compound  symmetry  case  theory  theoretical band gap [eV]  lab value
YNbO4  P2/c  started as P2/c  PBE0@PBE  6.09  YNbO4 (C2/c): band gap 4.1 eV
Al6NP3Sb2  P3m1  at 1.5 GPa  SCAN  0.00  -
TiHfO₄  P4̄m2, #115  -  r²SCAN  2.81  TiHfO4 (orthorhombic, Pbcn): optical gap 3.42 eV (film, as deposited, indirect allowed transition, XPS Hf:Ti 0.48:0.52, optical absorption)
Hf₂ZrPb₃O₉  P3̄m1, #164  -  PBE0  4.37  -